At the r2SCAN level, CaScPb6 (P4/mmm) (on the lattice of CaScIn6) shows an average nearest-neighbour interatomic distance of 3.219 Å and a mean Pb-site bond distance (CN = 12) of 3.244 Å. According to PBEsol, YAuO<sub>2</sub> (#194) ((0001)-plane biaxial strain: +1%) has a lattice constant a of 3.569 Å, a c of 11.88 Å, a theoretical density of 8.058 g/cc, an average nearest-neighbour interatomic distance of 2.072 Å, a minimum distance from Au to its nearest neighbors of 2.004 Å and a largest Au–ligand distance in the first coordination shell of 2.004 Å. At the rVV10 level, Ar (argon) (#194) (under 8 GPa pressure) shows a volume of 22.9 A^3/atom. At the LDA level, Heusler MnCo2Si (Fm-3m) shows a maximum local spin moment of 2.848 μB. In experiments on it, the ordered moment is 3.57 μB (Heusler, for Mn). At the MACE-MPA-0 (machine-learned potential) level, HfPdNiGa (#216) shows a lowest Γ-point phonon frequency excluding acoustic modes (imaginary reported as negative) of 97.31 1/cm. At the r2SCAN level, CaInBr<sub>3</sub> (#160) (lattice fixed to that of CaInCl<sub>3</sub>) shows a bulk elastic modulus of 38 GPa. At the rev-vdW-DF2 level, ordered W<sub>0.5</sub>Mo<sub>0.5</sub>Se<sub>0.5</sub>Te<sub>1.5</sub> (#187) shows an E<sub>form</sub> of -0.26 eV atom⁻¹. At the PBEsol level, YAgAl (#62) shows a volume of 20.8 A^3/atom.